Calculated properties

## ZrHfS3Te (space group #156)
OFR2 results
near-Fermi-level density of states (DOS, window half-width ≈ 0.2 eV): 0.210 states/eV per atom

## Zr2CuAs4 (space group P-4m2)
PBEsol results
near-Fermi-level density of states (DOS, window half-width ≈ 0.2 eV): 0.252 states/eV per atom

## Al2In2N3As (space group #6)
r2SCAN+SOC results
near-Fermi-level density of states (DOS, window half-width ≈ 0.2 eV): 0.110 states/eV per atom

## Ni2LaB2C (space group #139), in the unit cell of LaIr2B2C
LDA results
near-Fermi-level density of states (DOS, window half-width ≈ 0.2 eV): 0.454 states/eV per atom